Compound, Symmetry, System, Method, Result
monoclinic NaH2AsO4·H2O(100) surface, P21/m, "top layer half a plane of Na, then 2 O", r²SCAN+rVV10, "shift of the outer Na atoms toward the vacuum, relative to the slab midplane -0.52 Å"
orthorhombic SrAu3In3(001) surface, Pmmn, "top layer Au, then 2 In", r²SCAN, "shift of the outer Au atoms toward the vacuum, relative to the slab midplane -0.24 Å"
trigonal LaPdSbO6(10-10) surface, P-31c, "top layer half a plane of La2O4, then PdSb", r²SCAN, "shift of the outer La atoms toward the vacuum, relative to the slab midplane -0.32 Å"
Ag4CuF5, I4/m, "(100) surface, ending in F over Ag", r²SCAN, "shift of the outer F atoms toward the vacuum, relative to the slab midplane -0.15 Å"
cubic Ni2FeO4(110) surface, Fd-3m, "top layer half a plane of O, then half a plane of Ni, half a plane of O and NiFeO2", r²SCAN, "shift of the outer O atoms toward the vacuum, relative to the slab midplane -0.20 Å"
CuAu-ordered Ga2AsP(112) surface, -, "top layer Ga2AsP, then Ga2AsP", r²SCAN, "shift of the outer Ga atoms toward the vacuum, relative to the slab midplane -0.43 Å; shift of the outer P atoms toward the vacuum, relative to the slab midplane 0.15 Å; shift of the outer As atoms toward the vacuum, relative to the slab midplane 0.28 Å"
Cu, R-3m, "(0001) surface, ending in Cu over Cu", r²SCAN, "shift of the outer Cu atoms toward the vacuum, relative to the slab midplane -0.01 Å"
triclinic CaVO3(010) surface, P-1, "top layer O, then VO", r²SCAN+U, "shift of the outer O atoms toward the vacuum, relative to the slab midplane 0.30 Å"
Li2Ag4P6O18·2H2O, P-1, "(101) surface, ending in H over half a plane of O, Li, AgH, O and O", r²SCAN, "shift of the outer H atoms toward the vacuum, relative to the slab midplane 0.09 Å"
BaZnOS, Cmcm, "(100) surface, ending in BaZnOS over BaZnOS", r²SCAN, "shift of the outer O atoms toward the vacuum, relative to the slab midplane -0.36 Å; shift of the outer Zn atoms toward the vacuum, relative to the slab midplane -0.34 Å; shift of the outer Ba atoms toward the vacuum, relative to the slab midplane -0.14 Å; shift of the outer S atoms toward the vacuum, relative to the slab midplane 0.17 Å"
rhombohedral CaMn(CO3)2(0001) surface, R-3, "top layer half a plane of Ca, then CO3", r²SCAN+U, "shift of the outer Ca atoms toward the vacuum, relative to the slab midplane -0.33 Å"
VO2(M1), P21/c, "(001) surface, ending in 2 O over V", r²SCAN, "shift of the outer O atoms toward the vacuum, relative to the slab midplane 0.03 Å"
trigonal BaGa2H2(01-11) surface, P-3m1, "top layer H, then Ga", r²SCAN, "shift of the outer H atoms toward the vacuum, relative to the slab midplane 0.07 Å"
tetragonal Ca5Pt4Au(110) surface, P4/mmm, "top layer Ca5Pt4Au, then Ca5Pt4Au", r²SCAN, "shift of the outer Ca atoms toward the vacuum, relative to the slab midplane 0.04 Å; shift of the outer Pt atoms toward the vacuum, relative to the slab midplane -0.19 Å; shift of the outer Au atoms toward the vacuum, relative to the slab midplane -0.24 Å"
jimboite (manganese orthoborate), -, "(011) surface plane, top layer O, then MnO", r²SCAN+U, "shift of the outer O atoms toward the vacuum, relative to the slab midplane -0.17 Å"
tetragonal Sr2Ir3CuGa4(112) surface, P-4m2, "top layer IrGa, then Sr2IrCuGa2", r²SCAN, "shift of the outer Ir atoms toward the vacuum, relative to the slab midplane -0.15 Å; shift of the outer Ga atoms toward the vacuum, relative to the slab midplane -0.27 Å"